Calculated properties

We ran r2SCAN meta-GGA on CaCo2Sn2 (No. 139) and found that its mean atomic volume is 19.8 Å3/atom.
We ran MACE-MPA-0 (machine-learned potential) on a substitutional Pb dopant (PbTi) (14-fold site) in omega-phase Ti (1 in 36) and found that its ΔE_sub is 0.05 eV.
We ran HSE06 hybrid DFT on the (11-20) face of HNiOCl (No. 186) (5.0 Å film) and found that its highest spin moment of any atom is 1.732 μ_B.
When In6Al7 (R-3m) is calculated with r2SCAN+SOC, the DOS near EF (about ±0.4 eV) is 0.384 states/eV per atom.
When Cl on the N site (ClN) in B1 InN (1 in 16) is calculated with DFT (PBEsol), the ΔE_sub is 1.27 eV.
We ran DFT (PBEsol) on CdHg2Te3 (No. 36) and found that its B0 is 41 GPa.
When the (110) face of RbAuC2 (No. 123) (6.3 Å film) is calculated with DFT-LDA, the computed Eg (direct) is 2.671 eV.
We ran SevenNet-0 (machine-learned potential) on VCo2NiSi5 (No. 156) and found that its lowest optical phonon frequency at Γ (imaginary shown as negative) is 52.59 1/cm.
When MgMnSe2 (No. 115) is calculated with evGW0@r2SCAN, the computed bandgap is 2.74 eV.
When the (11-20) face of Ti3InS6 (No. 148) (5.8 Å film) is calculated with HSE06 hybrid DFT (remark: doubtful: it includes the strain energy of another functional's geometry), the surface formation energy is 0.35 J/m2.
We ran DFT (PBEsol) on Ti3CuAl8 (Imm2) and found that its DOS near EF (about ±0.4 eV) is 0.458 states/eV per atom.
When the (100) face of Hf4NbC5 (No. 87) (3.6 Å film) is calculated with r2SCAN meta-GGA, the vacuum work function is 3.82 eV.
When a thin film exposing the (101) face of Ti3Mo2Zn (about 9 Å thick ({310} on the underlying cubic axes), with Nb for the outermost Ti) is calculated with SCAN+rVV10, the vacuum work function is 3.69 eV.
We ran MACE-MPA-0 (machine-learned potential) on K on the Sr site (KSr) in SrCa2WN4 (No. 31) (1 in 4) (remark: doubtful: it relaxed to a cell whose proportions differ from the given one's by over 8%) and found that its ΔE_sub is 1.88 eV.
When a neutral vacancy on the Ti sublattice (VTi) (site 2 of 2) in Ti6ZnBi (No. 187) (24-atom cell, from the pure elements) is calculated with rSCAN (remark: doubtful: it includes the strain energy of another functional's geometry), the formation energy is 1.42 eV.
When the (100) face of Sr2CdSb2 (No. 36) (9.5 Å film) is calculated with HSE06 hybrid DFT, the mean NN distance is 3.001 Å, the film thickness (nucleus to nucleus) is 7.698 Å and the shortest interatomic distance d_min is 2.805 Å.